DFT results

at 0 K, r2SCAN+rVV10 predicts that Cs2 Te3 (space group #36) has a largest linear electro-optic coefficient at constant strain of 59.86 pm/V, a largest n³r at constant strain of 1648.5 pm/V and a best-direction ratio of clamped n³r to the dielectric constant along the field of 135.14 pm/V.
at 0 K, r2SCAN+rVV10 gives chalcopyrite copper aluminum ditelluride a largest linear electro-optic coefficient at constant strain of 2.52 pm/V, a largest n³r at constant strain of 63.3 pm/V and a best-direction ratio of clamped n³r to the dielectric constant along the field of 6.29 pm/V.
at 0 K, r2SCAN predicts that Ag2SiO3 (space group Cmc21) has a largest linear electro-optic coefficient at constant strain of 5.60 pm/V, a maximum clamped electro-optic figure of merit n³r of 50.1 pm/V and a maximum clamped EO figure of merit n³r/ε_r (ε_r in the field direction) of 2.96 pm/V.
at 0 K, r2SCAN gives Bi1 In1 Li4 O6 (space group #5) a largest linear electro-optic coefficient at constant strain of 0.98 pm/V, a maximum clamped EO figure of merit n³r/ε_r (ε_r in the field direction) of 0.26 pm/V and a maximum clamped electro-optic figure of merit n³r of 7.2 pm/V.
at 0 K, r2SCAN+rVV10 gives B1 O4 V1 (space group #82) a largest linear electro-optic coefficient at constant strain of 4.20 pm/V, a maximum clamped electro-optic figure of merit n³r of 27.4 pm/V and a maximum clamped EO figure of merit n³r/ε_r (ε_r in the field direction) of 3.66 pm/V.
at 0 K, r2SCAN predicts that MgCdSi2P4 (space group I-4) has a largest linear electro-optic coefficient at constant strain of 3.39 pm/V, a best-direction ratio of clamped n³r to the dielectric constant along the field of 7.81 pm/V and a largest n³r at constant strain of 86.2 pm/V.
at 0 K, r2SCAN+rVV10 predicts that Nb2 O13 Se4 (space group #1) has a largest linear electro-optic coefficient at constant strain of 25.14 pm/V, a largest n³r at constant strain of 234.3 pm/V and a best-direction ratio of clamped n³r to the dielectric constant along the field of 12.42 pm/V.
at 0 K, r2SCAN+rVV10 predicts that Ba2 Ge2 Te5 (space group #33) has a largest linear electro-optic coefficient at constant strain of 8.03 pm/V, a largest n³r at constant strain of 249.1 pm/V and a best-direction ratio of clamped n³r to the dielectric constant along the field of 18.19 pm/V.
at 0 K, r2SCAN+rVV10 predicts that PN5S3F2 (space group R3m) has a largest linear electro-optic coefficient at constant strain of 24.02 pm/V, a largest n³r at constant strain of 133.0 pm/V and a best-direction ratio of clamped n³r to the dielectric constant along the field of 27.58 pm/V.
at 0 K, r2SCAN+rVV10 predicts that cadmium diarsenide (space group #98) has a largest linear electro-optic coefficient at constant strain of 0.41 pm/V, a maximum clamped electro-optic figure of merit n³r of 18.8 pm/V and a maximum clamped EO figure of merit n³r/ε_r (ε_r in the field direction) of 1.09 pm/V.
at 0 K, r2SCAN predicts that Dy3CuSiS7 (space group P63) has a largest linear electro-optic coefficient at constant strain of 1.39 pm/V, a best-direction ratio of clamped n³r to the dielectric constant along the field of 1.46 pm/V and a largest n³r at constant strain of 24.0 pm/V.
at 0 K, r2SCAN gives NaBa3Ti5Ta3O21 (space group Cmc21) a largest linear electro-optic coefficient at constant strain of 4.29 pm/V, a maximum clamped EO figure of merit n³r/ε_r (ε_r in the field direction) of 0.64 pm/V and a maximum clamped electro-optic figure of merit n³r of 49.2 pm/V.
at 0 K, r2SCAN gives chalcopyrite CdGeP2 (space group I-42d) a largest linear electro-optic coefficient at constant strain of 4.69 pm/V, a best-direction ratio of clamped n³r to the dielectric constant along the field of 12.66 pm/V and a largest n³r at constant strain of 166.8 pm/V.
at 0 K, r2SCAN+rVV10 gives H1 I1 Se1 Sr1 (space group #186) a largest linear electro-optic coefficient at constant strain of 3.90 pm/V, a largest n³r at constant strain of 24.8 pm/V and a best-direction ratio of clamped n³r to the dielectric constant along the field of 3.46 pm/V.
at 0 K, r2SCAN+rVV10 gives AlSiCN (space group Pmn21) a largest linear electro-optic coefficient at constant strain of 0.97 pm/V, a largest n³r at constant strain of 12.7 pm/V and a best-direction ratio of clamped n³r to the dielectric constant along the field of 1.26 pm/V.
at 0 K, r2SCAN predicts that Ag1 Cd1 Cu1 Si1 Te4 (space group #82) has a largest linear electro-optic coefficient at constant strain of 7.48 pm/V, a maximum clamped EO figure of merit n³r/ε_r (ε_r in the field direction) of 19.42 pm/V and a maximum clamped electro-optic figure of merit n³r of 232.8 pm/V.
at 0 K, r2SCAN+rVV10 predicts that ZnScGaO4 (space group R3m) has a largest linear electro-optic coefficient at constant strain of 1.44 pm/V, a largest n³r at constant strain of 11.3 pm/V and a best-direction ratio of clamped n³r to the dielectric constant along the field of 0.70 pm/V.
at 0 K, r2SCAN+rVV10 predicts that Ag1 In1 Se4 Zn2 (space group #31) has a largest linear electro-optic coefficient at constant strain of 3.89 pm/V, a largest n³r at constant strain of 74.1 pm/V and a best-direction ratio of clamped n³r to the dielectric constant along the field of 7.31 pm/V.
at 0 K, r2SCAN+rVV10 gives RbCO2N5 (space group Cc) a largest linear electro-optic coefficient at constant strain of 3.18 pm/V, a largest n³r at constant strain of 12.6 pm/V and a best-direction ratio of clamped n³r to the dielectric constant along the field of 2.89 pm/V.
at 0 K, r2SCAN predicts that orthorhombic lithium thiogallate has a largest linear electro-optic coefficient at constant strain of 1.39 pm/V, a maximum clamped EO figure of merit n³r/ε_r (ε_r in the field direction) of 1.82 pm/V and a maximum clamped electro-optic figure of merit n³r of 13.7 pm/V.